Ti2TaNbRu4 (space group P4/mmm) was studied in DFT-r2SCAN, where its near-Fermi-level density of states (DOS, window half-width ≈ 0.2 eV) equals 0.904 states/eV per atom.
Mg2La2Au2Si3Ge (space group C2) was studied in DFT-HSE06, where its enthalpy of formation equals -0.67 eV atom⁻¹.
Within DFT-PBEsol, Ag$_3$TlTiS$_4$ (silver thallium titanium sulfide) (space group No. 215) is found to have a reciprocal of the direction-averaged inverse hole effective mass of 0.681 m_e, a G$_{VRH}$ of 7.38 GPa, an E$_{VRH}$ of 20.96 GPa, an elastic tensor component C$_{11}$ of 68.25 GPa, an elastic tensor component C$_{12}$ of 31.61 GPa and an elastic tensor component C$_{44}$ of 3.58 GPa.
Within rev-vdW-DF2, RhSn2 (space group Fm-3m) (-1% biaxial strain in the (001) plane) is found to have a lowest q = 0 optical phonon frequency ν$_{opt}$ (minus sign if imaginary) of 128.2 cm-1.
Within PET-OMat-S (machine-learned potential), CoCu3 (space group R-3m) is found to have an enthalpy of formation of 0.07 eV atom⁻¹.
Sc$_4$Ti$_2$MgZnN$_2$ (space group No. 139) was studied in DFT-r2SCAN (remark: doubtful: the cell and its end members may not have kept one structure), where its Sc$_2$TiZnN–Sc$_2$TiMgN mixing energy (P4/mmm endmembers as reference) equals 11.30 meV/atom.
SrMgAgSn2 (space group I-4m2) (+3% uniaxial strain along [001]) was studied in OFR2, where its cell volume per atom equals 26.1 Å³/atom.
Co$_2$PtNiAlSi (space group No. 24) ((100) biaxial strain, ε$_∥$ = -1.5%, ε$_⊥$ = 0) was studied in PET-OMAD-S (machine-learned potential), where its lowest q = 0 optical phonon frequency ν$_{opt}$ (minus sign if imaginary) equals 89.38 cm-1.
When unstrained BaO (Fm-3m) is measured, the band gap is 3.9 eV. rock-salt BaO (space group No. 225) (under biaxial strain of -1% in the (001) plane) was studied in GLLB-SC, where its calculated energy band gap equals 4.46 eV.
Within DFT-PBEsol, TaNb2N5 (space group Cmc21) (remark: doubtful) is found to have an ε$_∞$ (isotropic average) of 12.69 and a n$_{avg}$ (long-wavelength limit, mean over directions) of 3.563.
PbSi$_4$C (space group No. 44) (uniaxial strain ∥ [010]: -2.4%) was studied in HISS, where its cell volume per atom equals 18.6 Å³/atom.
Mg$_2$ZnAsClI$_2$ (space group No. 6) was studied in DFT-HSE06 (remark: doubtful: it includes the strain energy of another functional's geometry), where its Zn$_3$AsClI$_2$–Mg$_3$AsClI$_2$ mixing energy (Pm endmembers as reference) equals -31.79 meV/atom.
Within DFT-HSE06, VRh (space group P4/mmm) is found to have a near-Fermi-level density of states (DOS, window half-width ≈ 0.2 eV) of 0.774 states/eV per atom and an average v$_F$ of 5.996 10⁵ m/s.
Hf$_4$TiS$_6$Se$_4$ (space group No. 156) was studied in PBEsol+DMFT, where its largest persistent d-electron local moment in the paramagnet equals 0.032 Bohr magnetons and its largest instantaneous d-electron local moment equals 1.432 Bohr magnetons.
GaAl$_4$N$_5$ (gallium aluminum nitride) (space group No. 82) was studied in DFT-r2SCAN, where its enthalpy of formation equals -1.42 eV atom⁻¹.
InGa$_3$Al$_2$P$_6$ (indium gallium aluminum phosphide) (space group No. 156) was studied in DFT-r2SCAN, where its enthalpy of formation equals -0.55 eV atom⁻¹.